Simulation summary

ordered In$_{0.25}$Al$_{0.75}$As (I$\bar{4}$2m) by PBEsol → mass density 4.282 g/cm³, average nearest-neighbour interatomic distance 2.476 angstrom, lattice parameter a 5.773 angstrom, lattice parameter c 11.53 angstrom, mean As–neighbor distance (4 nearest neighbors) 2.500 angstrom
LiO$_{4}$Cl (Cmcm) by PBE → mass density 2.289 g/cm³, average nearest-neighbour interatomic distance 1.561 angstrom, lattice parameter a 6.516 angstrom, mean Li–neighbor distance (8 nearest neighbors) 2.442 angstrom [observed: LiO4Cl (orthorhombic, Pnma): density 2.428 g/cm³]